formula & space group & case & method & density of states N(E) averaged over approximately EF ± 0.4 eV [states/eV per atom] \\
\hline
Hf6FeTe2 & P31m & Cl_{Te} center, 1-in-6 replacement & LDA & 0.755 \\